Simulation summary

compound, symmetry, system, functional, remark, net spin magnetisation per cell [μB], maximum site-projected spin moment [μB]
FeSi-type ruthenium monosilicide, P213, "neutral Si-on-Ru antisite (SiRu), supercell size: 32 atoms", RPBE, doubtful, 0.471, 0.047
Sr6GaN5, P63/mcm, "C substituting for N (3-fold site), 1 in 10", r2SCAN+D3(BJ)-ATM, -, 1, 0.418